Computed values

DFT (PBE) gives a neutral Te vacancy (next to 3 Al) in a sheet of InGa2Al3Te6 (36-atom cell) (remark: doubtful) an E_vac − E_VBM of 5.00 eV.
DFT (PBEsol) predicts that a (112̄0) slab of TlVC₂ in R3m (7.0 Å film) has an E_vac − E_VBM of 3.85 eV.
DFT (PBEsol) predicts that the (100) surface of HfO2 in P42/nmc (7.1 Å film) has an E_vac − E_VBM of 5.82 eV.
PBE+D3(BJ) gives a 2D slab of BiSb₃Te₆ in Pm (1 layer) an E_vac − E_VBM of 5.00 eV.
DFT (LDA) gives a (010) slab of MgZn₂S₃ in Cm (11.5 Å film) an E_vac − E_VBM of 6.14 eV.
optB86b-vdW gives a 2D slab of HfZrS₂Se₂ in C2/m (1 layer) an E_vac − E_VBM of 5.87 eV.
RPBE gives a (111) slab of antifluorite Mg₂Si (14.6 Å film) an E_vac − E_VBM of 3.19 eV.
BLYP predicts that a (112̄0) slab of ordered Ga₀.₅Al₀.₅As in R3m (8.0 Å film) has an E_vac − E_VBM of 4.86 eV.